DFT results

Formula, Space group, Case, Method, Result
ThN, -, "(001)-oriented film, roughly 13 Å in thickness, outermost Th sites occupied by Zr", r²SCAN, "near-Fermi-level density of states (DOS, window half-width ≈ 0.2 eV) 0.406 states/eV per atom"
Mn2BaGe2 (100), #139, slab thickness = 4.0 Å, PBEsol+SOC, work function Φ 3.2 eV
GaCuPd6, #123, "neutral C at an interstitial site (C_i), 32 atoms per supercell", HSE, "near-Fermi-level density of states (DOS, window half-width ≈ 0.4 eV) 0.535 states/eV per atom"
NbTiF6, #225, "neutral Ti-on-Nb antisite (TiNb), 32 atoms per supercell", r²SCAN, net spin magnetization integrated over the cell 11 Bohr magnetons; maximum local spin moment 1.151 Bohr magnetons
β-CdAg2I4 (101), #121, slab thickness = 11.3 Å, PET-MAD-S 1.6 (machine-learned potential), surface energy γ 0.1 J/m^2
MoW2Nb2C5, #156, "neutral W vacancy (VW) (site 1 of 2), 40 atoms per supercell", r²SCAN, "near-Fermi-level density of states (DOS, window half-width ≈ 0.4 eV) 0.417 states/eV per atom"
MnCrNb2, #123, "neutral Nb vacancy (VNb), 32 atoms per supercell", r²SCAN, average outward movement of the atoms coordinating the defect site 0.031 Å; max. displacement of host atoms 0.075 Å
SnMnS4, #10, -, HSE, "near-Fermi-level density of states (DOS, window half-width ≈ 0.2 eV) 0.041 states/eV per atom; spin polarization P close to the Fermi level 36.48 %; maximum local spin moment 3.584 Bohr magnetons"
FeRh2Pt, P4/mmm, "neutral Fe-on-Pt antisite, 32-atom cell", HISS, "near-Fermi-level density of states (DOS, window half-width ≈ 0.4 eV) 0.450 states/eV per atom; spin polarization P close to the Fermi level 14.44 %; net spin magnetization integrated over the cell 41.37 Bohr magnetons; maximum local spin moment 3.748 Bohr magnetons"
VMnInF6 (11-20), #149, slab thickness = 8.2 Å, HISS, valence band maximum below the vacuum level 6.8 eV
Bi5AuCa8, #82, "neutral Ca-on-Bi antisite (CaBi) (site 2 of 2), 28-atom simulation cell, with respect to the elemental phases", r²SCAN+D3(BJ), defect formation enthalpy ΔHf 3.6 eV
Pt3Zr5, #193, "substitutional Hf on the Zr site (HfZr) (8-fold site), site fraction 1/20", HSE, substitution energy 0.0 eV